Simulation summary

WNiP2 (tungsten nickel phosphide) [P63/mmc], (0001) surface plane
functional: DFT-r2SCAN
remark: on (0001)
H2S dissociation barrier starting from the gas-phase molecule at the r2SCAN level: 0.00 eV

NbPd6Zn intermetallic [P4/mmm], (001) surface plane
functional: DFT-r2SCAN
remark: on the Pd side of (001), with the saddle 0.54 eV below the gas
H2S dissociation barrier starting from the gas-phase molecule at the r2SCAN level: 0.00 eV

CaPd5Ge2 (calcium palladium germanide) [Immm], (103) surface plane
functional: DFT-r2SCAN
remark: on (103), with the saddle 0.58 eV below the gas
H2S dissociation barrier starting from the gas-phase molecule at the r2SCAN level: 0.00 eV

Sr3Pd4In4 intermetallic [Immm], (121) surface plane
functional: the study of a molecule's splitting in DFT (r2SCAN, on a path from the gas that only a learned potential relaxed)
remark: on (121)
H2S dissociation barrier starting from the gas-phase molecule at the r2SCAN level: 0.00 eV

Pd7In intermetallic [I4/mmm], (114) surface plane
functional: DFT-r2SCAN
remark: on (114), with the saddle 0.81 eV below the gas
H2S dissociation barrier starting from the gas-phase molecule at the r2SCAN level: 0.00 eV

ZrNi3Si2 [C2/m], (11-3) surface
functional: DFT-r2SCAN
remark: on (11−3), with the saddle 0.83 eV below the gas
H2S dissociation barrier starting from the gas-phase molecule at the r2SCAN level: 0.00 eV

Pd3B (palladium boride) [Pnma], (001) surface plane
functional: DFT-r2SCAN
remark: on (001), with the saddle 0.64 eV below the gas
H2S dissociation barrier starting from the gas-phase molecule at the r2SCAN level: 0.00 eV

nickel monoboride [Cmcm], (010) surface plane
functional: DFT-r2SCAN
remark: on (010), S nearest to Ni, H to B
H2S dissociation barrier starting from the gas-phase molecule at the r2SCAN level: 0.31 eV
energy barrier for H2S dissociation from the molecularly adsorbed state (r²SCAN): 0.76 eV
transition-state energy ETS for dissociative adsorption of H2S (r²SCAN): 0.31 eV

NiPdSi2 [Pmc21], (120) surface
functional: DFT-r2SCAN
remark: on the PdSi side of (120), with the saddle 0.26 eV below the gas
H2S dissociation barrier starting from the gas-phase molecule at the r2SCAN level: 0.00 eV

W2NiP3 (tungsten nickel phosphide) [C2/m], (100) surface plane
functional: the study of a molecule's splitting in DFT (r2SCAN, on a path from the gas that only a learned potential relaxed)
remark: on the Ni4P side of (100)
H2S dissociation barrier starting from the gas-phase molecule at the r2SCAN level: 0.00 eV

ScNiSi [Pnma], (101) surface
functional: the study of a molecule's splitting in DFT (r2SCAN, on a path from the gas that only a learned potential relaxed)
remark: on (101)
H2S dissociation barrier starting from the gas-phase molecule at the r2SCAN level: 0.00 eV

FePt8 intermetallic [I4/mmm], (301) surface plane
functional: DFT-r2SCAN
remark: on (301), with the saddle 0.80 eV below the gas
H2S dissociation barrier starting from the gas-phase molecule at the r2SCAN level: 0.00 eV

Sc2Pt3Si5 (scandium platinum silicide) [Ibam], (121) surface plane
functional: DFT-r2SCAN
remark: on (121), with the saddle 0.81 eV below the gas
H2S dissociation barrier starting from the gas-phase molecule at the r2SCAN level: 0.00 eV

NdNiRu intermetallic [Imma], (011) surface plane
functional: DFT-r2SCAN
remark: on (011), with the saddle 1.01 eV below the gas
H2S dissociation barrier starting from the gas-phase molecule at the r2SCAN level: 0.00 eV

GdPd3 [Pm-3m], (111) surface
functional: DFT-r2SCAN
remark: on (111), with the saddle 0.63 eV below the gas
H2S dissociation barrier starting from the gas-phase molecule at the r2SCAN level: 0.00 eV

orthorhombic platinum silicide [Pnma], (101) surface plane
functional: DFT-r2SCAN
remark: on (101), with the saddle 0.72 eV below the gas
H2S dissociation barrier starting from the gas-phase molecule at the r2SCAN level: 0.00 eV